Compound	System	Functional	Remark	Average length of the stretching bonds [Å]
amorphous SiO₂ surface with 4.1 OH groups per nm²	band of the N-C stretch of CH3 bonded to N (mixed with the C-C stretch of CH3 bonded to C; 2 modes per cell) at the reacting site after the step O-H* + O-Hf(NEtMe)3* → (O)2Hf(NEtMe)2* + HNEtMe (earlier: Hf(NEtMe)4 binds at O-H and loses NEtMe as HNEtMe), computational cell 1.5 nm² in area	GGA-PBEsol	one small patch, and a learned potential made the glass; the product may have lower forms	1.453
silicon (100)-(2×1) surface with one NH₂ group and one hydrogen atom per dimer and the groups lined up on one side of the row	band of the symmetric N-H stretch of weakly hydrogen-bonded NH2 bonded to Si (one mode per cell) at the reacting site after the step N-H* + SiMe3(NMe2) → N-SiMe3* + HNMe2, computational cell 1.2 nm² in area	rev-vdW-DF2	the product may have lower forms	1.023